First-principles data

| Crystal | Space group | Case | Functional | Voronoi atomic spin population ρ [electrons] |
|---|---|---|---|---|
| diamond cubic Si | Fd-3m | C on Si's site next to interstitial C, charge 0, spin 1, about D2d symmetry, nucleus: Si with 4 Si at 2.35 Å, 3.43 Å from the atom with the most spin, mean of 8 alike | DD-PBE0 on HSE06 geometries | 0.041 |